DFT results

Compound & System & Functional & Remark & Result \\
\hline
monoclinic hafnium oxide & Rh interstitial, charge 0, spin 1/2, about C1 symmetry, nucleus: Hf with 7 O at 2.04 to 2.24 Å, 4.05 Å from the atom with the most spin & r2SCAN on HSE06 geometries & this charge is never the stable one & local spin population from Voronoi analysis 0.007 electrons \\
hydroxylated α-cristobalite SiO$_{2}$(101) with 4.9 single silanols per nm² & reaction O-Ge(OEt)3* + Sb(SiMe3)3 → O-Ge(OEt)2(Sb(SiMe3)2)* + SiMe3(OEt) (ligand swap with a co-reactant; following O-H* + Ge(OEt)4 → O-Ge(OEt)3* + EtOH; the grafted Ge is bonded to one O of the surface), in-plane supercell area 1.63 nm² & HSE06-D3(BJ)//r2SCAN+rVV10 & not checked against measurements & adsorption energy before reaction (negative if bound) -0.91 eV; energy change on going from the separated reactants to the separated products -1.07 eV; reaction energy from separated reactants to separated products, best site found -1.37 eV; energy of reaction from isolated reactants to adsorbed products, before any product desorbs -1.98 eV; desorption energy of the gas-phase product 0.91 eV \\